PBEsol+D3(BJ) predicts that cubic AuLi2Sn [F-43m, No. 216] (under biaxial strain of +2.4% in the (111) plane, other dimensions fixed) has a density of states N(E) averaged over approximately E_F ± 0.2 eV of 0.265 states/eV per atom and an average Fermi velocity of 10.12 10⁵ m/s.